Computed values

r²SCAN+rVV10 predicts that F2 adsorbed on bare θ-TaN(0001), ending in Ta (coverage 1.12 per nm², reacted: split into 2 × F (on Ta), 1 F-F bond opened) (remark: the surface is metastable, as it has a lower form) has a shortest bond from adsorbate F to surface Ta of 2.17 Å.